DFT results

Calculations on Ni2InAuSn2 (P-4m2) with SevenNet-l3i5 (machine-learned potential) (remark: without LO-TO splitting) yield a highest optical phonon frequency at Γ of 183 cm^-1. With DFT (r2SCAN), we obtain for Co4HfV3 (Im-3m) an average DOS within approximately ±0.4 eV of the Fermi level of 0.720 states/eV per atom, a spin polarization P close to the Fermi level of 76.78 %, a max. Γ phonon freq. (computed cell) of 274.9 cm^-1, a largest on-site spin moment of 1.430 μ_B and an alloy formation enthalpy from the Pm-3m parent compounds CoV and CoHf of 67.01 meV atom⁻¹. With PET-OMAD-S (machine-learned potential), we obtain for Mg2Y3Zn (P-3m1) a B0 of 46 GPa. With DFT (r2SCAN), we obtain for Hf6CNO (P312) (uniaxially strained by -3% along [1-100]) an average Poisson strain of 0.812 %.